Q: What does the study of doping limits (r2SCAN, against HSE06's band edges) give for CuMg₂AlSe₄ (I4̄2m)?
A: The n-type pinning energy below the CBM is 1.01 eV, the p-type doping limit above the VBM is 0.67 eV and the doping limit (lesser of n-type and p-type) is 0.67 eV.

Task: estimate the the study of doping limits (r2SCAN+rVV10, against HSE06's band edges) result for Bi2Se3 (Pnma).
Answer: n-type pinning energy below the CBM 0.05 eV, p-type doping limit above the VBM 0.21 eV and larger of the n-type and p-type doping limits 0.21 eV

Task: estimate the the study of doping limits (r2SCAN+rVV10, against HSE06's band edges) result for Ga₆S₇ (P2₁/m).
Answer: n-type pinning energy below the CBM 1.194 eV

Q: What does the study of doping limits (r2SCAN, against HSE06's band edges) give for Mg2Si2SbP3 (C2)?
A: The n-type pinning energy below the CBM is -0.24 eV and the p-type doping limit above the VBM is 0.17 eV.

Q: What does the study of doping limits (r2SCAN, against HSE06's band edges) give for TiSn2O4 (P42/mbc)?
A: The n-type pinning energy below the CBM is 0.301 eV.

Task: estimate the the study of doping limits (r2SCAN, against HSE06's band edges) result for CaRh₂O₄ (Pnma).
Answer: n-type pinning energy below the CBM 0.90 eV and p-type doping limit above the VBM -2.12 eV

Q: What does the study of doping limits (r2SCAN, against HSE06's band edges) give for Zn₂GaO₂N (Cmc2₁)?
A: The n-type pinning energy below the CBM is -0.73 eV, the p-type doping limit above the VBM is 2.26 eV and the doping limit (lesser of n-type and p-type) is -0.73 eV.

Task: estimate the the study of doping limits (r2SCAN, against HSE06's band edges) result for BaAs₂O₆ (C2/c).
Answer: n-type pinning energy below the CBM 0.81 eV

Task: estimate the the study of doping limits (r2SCAN+rVV10, against HSE06's band edges) result for Cd₃In₂Se₆ (R3).
Answer: n-type pinning energy below the CBM -0.07 eV and p-type doping limit above the VBM 0.87 eV

Q: What does the study of doping limits (r2SCAN, against HSE06's band edges) give for ordered In₀.₅Ga₀.₅Br₂ (P2/c)?
A: The n-type pinning energy below the CBM is 1.72 eV.

Q: What does the study of doping limits (r2SCAN+rVV10, against HSE06's band edges) give for AgCuCdSiSe₄ (I4̄)?
A: The n-type pinning energy below the CBM is 0.66 eV and the p-type doping limit above the VBM is 0.36 eV.

Q: What does the study of doping limits (r2SCAN+rVV10, against HSE06's band edges) give for GeAs₄Te₇ (P3̄m1)?
A: The n-type pinning energy below the CBM is 0.55 eV and the p-type doping limit above the VBM is -0.02 eV.

Task: estimate the the study of doping limits (r2SCAN, against HSE06's band edges) result for CuSbS (Pnma).
Answer: n-type pinning energy below the CBM -0.06 eV, p-type doping limit above the VBM -0.81 eV and doping limit (lesser of n-type and p-type) -0.81 eV

Task: estimate the the study of doping limits (r2SCAN+rVV10, against HSE06's band edges) result for Cd₂Ge₂As₃P (C2).
Answer: n-type pinning energy below the CBM -0.37 eV, p-type doping limit above the VBM -0.25 eV and doping limit (lesser of n-type and p-type) -0.37 eV

Q: What does the study of doping limits (r2SCAN+rVV10, against HSE06's band edges) give for LiAlGeS4 (I-4)?
A: The n-type pinning energy below the CBM is 1.01 eV, the p-type doping limit above the VBM is 1.38 eV and the doping limit (lesser of n-type and p-type) is 1.01 eV.

Task: estimate the the study of doping limits (r2SCAN, against HSE06's band edges) result for ilmenite-type zinc metastannate.
Answer: n-type pinning energy below the CBM -0.63 eV and p-type doping limit above the VBM 2.04 eV

Q: What does the study of doping limits (r2SCAN+rVV10, against HSE06's band edges) give for CuHg2InSe4 (Cm)?
A: The n-type pinning energy below the CBM is -0.37 eV and the p-type doping limit above the VBM is 0.32 eV.

Q: What does the study of doping limits (r2SCAN, against HSE06's band edges) give for RuSeS (P2₁3)?
A: The n-type pinning energy below the CBM is -1.341 eV and the p-type doping limit above the VBM is -0.29 eV.

Q: What does the study of doping limits (r2SCAN+rVV10, against HSE06's band edges) give for Ca3SnSe4 (P4/mmm)?
A: The n-type pinning energy below the CBM is 0.50 eV and the p-type doping limit above the VBM is -1.07 eV.

Task: estimate the the study of doping limits (r2SCAN+rVV10, against HSE06's band edges) result for Ca2Ga2Se5 (P-3m1).
Answer: n-type pinning energy below the CBM -0.808 eV and p-type doping limit above the VBM -0.11 eV

Task: estimate the the study of doping limits (r2SCAN+rVV10, against HSE06's band edges) result for YSb₃Te₆ (P2₁/m).
Answer: n-type pinning energy below the CBM 0.31 eV and p-type doping limit above the VBM -0.35 eV

Task: estimate the the study of doping limits (r2SCAN+rVV10, against HSE06's band edges) result for BiSb₃Te₃S₃ (Cm).
Answer: n-type pinning energy below the CBM 0.192 eV and p-type doping limit above the VBM -0.21 eV

Q: What does the study of doping limits (r2SCAN, against HSE06's band edges) give for HfSnO4 (Cmmm)?
A: The n-type pinning energy below the CBM is -0.45 eV, the p-type doping limit above the VBM is 0.67 eV and the doping limit (lesser of n-type and p-type) is -0.45 eV.

Q: What does the study of doping limits (r2SCAN, against HSE06's band edges) give for KSi₃As₃ (Pbam)?
A: The n-type pinning energy below the CBM is 0.06 eV.

Task: estimate the the study of doping limits (r2SCAN+rVV10, against HSE06's band edges) result for Ag₂InGaTe₄ (I4̄).
Answer: n-type pinning energy below the CBM 0.40 eV, p-type doping limit above the VBM -0.14 eV and doping limit (lesser of n-type and p-type) -0.14 eV

Task: estimate the the study of doping limits (r2SCAN, against HSE06's band edges) result for MgB9N (R-3m).
Answer: n-type pinning energy below the CBM 0.04 eV and p-type doping limit above the VBM -0.57 eV

Q: What does the study of doping limits (r2SCAN, against HSE06's band edges) give for KLaSiSe₄ (P2₁)?
A: The n-type pinning energy below the CBM is 0.88 eV.

Q: What does the study of doping limits (r2SCAN, against HSE06's band edges) give for PZT 40/60 (Pmm2)?
A: The n-type pinning energy below the CBM is 1.07 eV and the p-type doping limit above the VBM is 0.80 eV.

Q: What does the study of doping limits (r2SCAN, against HSE06's band edges) give for Co₂Sn₃Te₃ (R3̄)?
A: The n-type pinning energy below the CBM is -0.058 eV and the p-type doping limit above the VBM is -0.30 eV.

Q: What does the study of doping limits (r2SCAN, against HSE06's band edges) give for lithium borocarbide (P6₃/mmc)?
A: The n-type pinning energy below the CBM is -1.00 eV and the p-type doping limit above the VBM is -0.62 eV.

Q: What does the study of doping limits (r2SCAN+rVV10, against HSE06's band edges) give for Ag₂In₂SiS₆ (Cc)?
A: The n-type pinning energy below the CBM is 0.26 eV.

Task: estimate the the study of doping limits (r2SCAN+rVV10, against HSE06's band edges) result for Cu₂CdSiSe₂S₂ (C2).
Answer: n-type pinning energy below the CBM 1.01 eV, p-type doping limit above the VBM 0.06 eV and doping limit (lesser of n-type and p-type) 0.06 eV